Simulation summary

Task: estimate the hybrid DFT (HSE06) result for a Fe interstitial defect in t-HfO₂ (remark: a lower state may be missing; less sure for a partly filled d or f shell; the host's gap may be too narrow; this method missed its lab check).
Answer: trap level Et − Ev (3+/2+) 2.59 eV, trap depth Ec − Et (3+/2+) 3.73 eV, trap level Et − Ev (2+/+) 3.52 eV, trap depth Ec − Et (2+/+) 2.80 eV, trap level Et − Ev (+/0) 5.47 eV and trap depth Ec − Et (+/0) 0.84 eV